Computed values

ordered Cd₀.₂Zn₀.₈O in Pna2₁
functional: DFT-HSE06
calculated band gap: 2.1 eV

SbSi₆N₇ in P31c
functional: DFT-HSE06
calculated band gap: 3.6 eV

orthorhombic perovskite scandium aluminate
functional: QSGW
calculated band gap: 9.1 eV

Mg₄N₂S in R3̄m
functional: r²SCAN+rVV10
calculated band gap: 1.2 eV

Ag2MgSiSe4 in I-42m
functional: HSEsol
calculated band gap: 1.8 eV

Li2FeO4 in Fd-3m
functional: r²SCAN+rVV10
calculated band gap: 1.1 eV

Ta3AsO10 in P1
functional: DD-r²SCANH with spin-orbit coupling
calculated band gap: 4.8 eV

Cs₃₀CdGe₃₂ in P2
functional: HSEsol
calculated band gap: 1.5 eV